Simulation summary

O_N in the TiN(111)/m-HfO₂(001)/TiN(111) stack, 3.5 Å inside the electrode from interface 1, at a site bonded to 6 Ti, 6.3×10¹³ per cm² / HSE06 (remark: one site in one model; only its sign was checked against measurements) / ΔΦe, positive for increasing effective work function -0.01 eV